When CoCu<sub>2</sub>(11-20) surface [P-6m2] (3.7 Å film) is calculated with GGA-PBEsol, the surface formation energy is 2.2 J/m^2.
We ran PET-MAD-S 1.6 (machine-learned potential) on the (001) surface of TiAl8 [I4/mmm] (3.9 Å film) and found that its surface formation energy is 1.3 J/m^2.